Compound & Symmetry & Method & Principal component of the electric field gradient at the aluminum site [×10²¹ V/m²] & Al-site field-gradient asymmetry parameter & Al quadrupolar coupling constant C$_{Q}$ (absolute value) [MHz] & Highest nuclear quadrupole resonance frequency of aluminum [MHz] \\
\hline
YTa$_{2}$Al$_{4}$ & I4/mmm, tetragonal & r2SCAN meta-GGA & -3.05 & 0.31 & 10.8 & 3.18 \\